First-principles data

formula, case, theory, shortest C-Ru distance [Å], Bader charge of the C solute [e], "expansion normal to the boundary, relative to the clean one [Å]"
C at the (11-23)[1-100] symmetric tilt grain boundary in hcp Ru, "interstitial, 3.63 solute atoms per nm²", r2SCAN meta-GGA, 1.98, -0.79, 0.18